{"formula": "InN₄Sc₂Y", "sg": "I4/mmm, No. 139", "case": "-1% uniaxial strain along [110]", "xc": "PBEsol", "strain-induced change in total energy [meV atom⁻¹]": 1.226, "uniaxial stress (+ tensile, − compressive) [GPa]": -3.138}
{"formula": "KSe", "sg": "Immm", "xc": "r²SCAN+D3(BJ)", "computed E_g^dir [eV]": 1.566}